Task: estimate the r²SCAN-D4/SMD//B3LYP-D4 result for Si–O bond cleavage in Si(OH)3-OH by F⁻ in aqueous solution (no explicit water beyond the model, etchant concentration 1 mol·L⁻¹, associative mechanism) (remark: this method missed its lab check; the change with temperature is unreliable; with so few waters the barrier may be far off).
Answer: log10 of the Eyring rate constant per bond (s⁻¹) at 80 °C and 1 M etchant 4.3

Task: estimate the r²SCAN-D4/SMD//B3LYP-D4 result for Al–As bond cleavage in AlCl2(H2O)-AsH2 (a cluster model of AlAs) by HF in aqueous solution (direct mechanism with no adduct intermediate, 3 additional explicit waters, etchant concentration 1 mol/L) (remark: this method missed its lab check; the change with temperature is unreliable; the metal has fewer neighbors than in many solids, so may react far more easily than its film; the metal may hold too few waters; ωB97M-V's barriers on metals are below measured ones).
Answer: log10 of the Eyring rate constant per bond (s⁻¹) at 80 °C and 1 M etchant 3.1

Q: What does ωB97M-V/SMD//B3LYP-D4 give for aqueous cleavage of the Hf-O bond in Hf(OH)3-OTi(OH)3 (cluster model of doped or mixed HfO2) by HF with H3O⁺ (pathway with the new ligand coordinating to the metal first, 3 additional explicit waters, preformed etchant complex at 1 mol/L) (remark: this method missed its lab check; the change with temperature is unreliable; the metal has fewer neighbors than in many solids, so may react far more easily than its film; the metal may hold too few waters; ωB97M-V's barriers on metals are below measured ones; forms with a further bridge, which can be much lower, were left out)?
A: The log10 of the per-bond transition state theory rate in s⁻¹ at 80 °C with 1 M preformed etchant complex is 2.3.

Task: estimate the PBE0-D3(BJ)/SMD//B3LYP-D4 result for the aqueous cleavage of the Si-Sb bond of SiH2(OH)-SbH2 (a cluster model of antimony-doped silicon) by F⁻ with NH4⁺ (associative reaction path, 1 M etchant as a preformed complex, 3 added explicit waters) (remark: this method missed its lab check; the change with temperature is unreliable; the vibrations don't confirm a saddle).
Answer: log10 of the per-bond transition state theory rate in s⁻¹ at 80 °C with 1 M preformed etchant complex 5.2